We ran r²SCAN on cobalt monosilicide (CoSi) (space group Pnma, orthorhombic) (remark: With all its spins parallel, the crystal lies 31 meV per spin above this order in r2SCAN, which is far less than in the model. So its spins don't follow the model, and none of these values can be relied on) and found that its mean Co spin magnetic moment including the spin polarization it induces is 0.50 μB. When SrLaCuGaO5 (space group Cc) is calculated with r²SCAN, the mean Cu spin magnetic moment including the spin polarization it induces is 0.65 μB. We ran r²SCAN on Ag₂P₃O₉ (space group P6₃/mcm, hexagonal) and found that its mean Ag spin magnetic moment including the spin polarization it induces is 0.50 μB. When GdSeI (space group Pmmn, orthorhombic) is calculated with r²SCAN+rVV10, the mean Gd spin magnetic moment including the spin polarization it induces is 7 μB. We ran r²SCAN+U on Rb₃FeF₆ (space group Fm3̄m, cubic) and found that its mean Fe spin magnetic moment including the spin polarization it induces is 5 μB. We ran r²SCAN+U on Li₃MoCl₆ (space group P3̄1c, trigonal) and found that its mean Mo spin magnetic moment including the spin polarization it induces is 3 μB. We ran r²SCAN on BiCr₂GeO₈ (space group Cmmm, orthorhombic) and found that its mean Cr spin magnetic moment including the spin polarization it induces is 2.5 μB. We ran r²SCAN+U on MnTi2NbO8 (space group Cmmm) and found that its mean Mn spin magnetic moment including the spin polarization it induces is 4 μB.